Calculated properties

Task: estimate the DFT (r2SCAN) result for ZrTaNb4 in C2/m.
Answer: imaginary part of the interband dielectric function at 0.5 eV 105, imaginary part of the interband dielectric function at 0.75 eV 55, imaginary part of the interband dielectric function at 1 eV 34, imaginary part of the interband dielectric function at 1.25 eV 21, imaginary part of the interband dielectric function at 1.5 eV 18 and imaginary part of the interband dielectric function at 2 eV 14